First-principles data

free-standing ZrO2 slab (parent phase: polar orthorhombic Pca21, orientation: (100), cation layers: 6), polar axis c, 1×2 cell, bare, doped with 1 Ce for Zr per 51 Å² cell, dopants in the outermost cation layer by r²SCAN+rVV10 (remark: not checked against measurements) -> ⟨ECoN⟩ of Ce 4.5, ⟨d_bond⟩ of Ce 2.173 Å, average atoms-in-molecules (AIM) charge on cerium 2.34 e, mean bond-vector change far from the dopant atoms 0.01 Å